Computed values

Sn2SbBr [P-6m2], on the lattice of Sn2SbCl by LDA → density of states within about 0.2 eV of the Fermi energy 0.114 states/eV per atom, Hill-averaged Poisson ratio 0.387, polycrystalline P-wave velocity 3.387 km s⁻¹, transverse elastic wave velocity in the polycrystal 1.455 km s⁻¹, Θ_D (elastic) 159.5 K
CaCdSn [P-62m, #189] by GGA-PBEsol → density of states within about 0.2 eV of the Fermi energy 0.148 states/eV per atom